Formula	Case	Method	d$_{min}$(B-Cu) [Å]	Bader charge q$_B$ of the B impurity [e]	Dilation normal to the GB plane relative to the clean GB [Å]
B at the Σ5 (210)[001] symmetric tilt grain boundary in fcc Cu	interstitial, 7.0 solute atoms per nm²	DFT-r2SCAN	2.12	-0.37	0.29